First-principles data

## wurtzite AlN (space group P63mc, #186), Mn(Al), q = -1, S = 5/2, without phonon–carrier scattering, orientational average
r2SCAN + T-matrix and Boltzmann transport results
remark: this method missed its lab check on dopants that give free carriers; the defect's scattering is probably a little low; leaves out scattering by the defect's spin or reorientation
defect concentration for a 10% reduction in lattice thermal conductivity at 300 K: 5.5e+18 cm^-3
defect concentration for a 50% reduction in lattice thermal conductivity at 300 K: 9.8e+19 cm^-3

## diamond (C), Mo(C), q = +1, S = 1/2, no scattering by free electrons or holes
PBEsol (partly with r2SCAN force constants) + T-matrix and Boltzmann transport results
remark: the same calculation in r2SCAN missed its lab check on dopants that give free carriers; leaves out scattering by the defect's spin or reorientation; rough, as its electronic state depends on the k-points; sensitive to a small gap between the defect's levels
defect concentration for a 10% reduction in lattice thermal conductivity at 300 K: 5.7e+17 cm^-3
defect concentration for a 50% reduction in lattice thermal conductivity at 300 K: 1.1e+19 cm^-3

## 3C-SiC, Pb(C), charge-neutral
r2SCAN + T-matrix and Boltzmann transport results
remark: this method missed its lab check
defect concentration for a 10% reduction in lattice thermal conductivity at 300 K: 1.9e+18 cm^-3
defect concentration for a 50% reduction in lattice thermal conductivity at 300 K: 3.2e+19 cm^-3

## rhombohedral ZnInGaO4 (space group R3m, #160), Co(In), ordered model, q = 0, orientational average
HSE06 (partly with r2SCAN force constants) + T-matrix and Boltzmann transport results
remark: the same calculation in r2SCAN missed its lab check; the real, disordered material conducts heat much less well
defect concentration for a 10% reduction in lattice thermal conductivity at 300 K: 1.6e+20 cm^-3

## cubic GaAs, Cl(As), charge q = 0, with off-site relaxation of Cl
HSE06 (partly with r2SCAN force constants) + T-matrix and Boltzmann transport results
remark: the same calculation in r2SCAN missed its lab check; rough, as an atom is too loosely held to be harmonic
defect concentration for a 10% reduction in lattice thermal conductivity at 300 K: 1.8e+18 cm^-3
defect concentration for a 50% reduction in lattice thermal conductivity at 300 K: 2.9e+19 cm^-3

## zinc-blende GaP (space group F-43m, #216), O(i), charge-neutral
HSE06 (partly with r2SCAN force constants) + T-matrix and Boltzmann transport results
remark: the same calculation in r2SCAN missed its lab check; rough, as an atom is too loosely held to be harmonic
defect concentration for a 10% reduction in lattice thermal conductivity at 300 K: 4.8e+18 cm^-3
defect concentration for a 50% reduction in lattice thermal conductivity at 300 K: 7.5e+19 cm^-3

## β-Ga2O3 (space group C2/m), interstitial Li, charge +1, no free-carrier scattering, averaged over directions
r2SCAN + T-matrix and Boltzmann transport results
remark: this method missed its lab check on dopants that give free carriers; the defect's scattering is probably a little low
defect concentration for a 10% reduction in lattice thermal conductivity at 300 K: 7e+19 cm^-3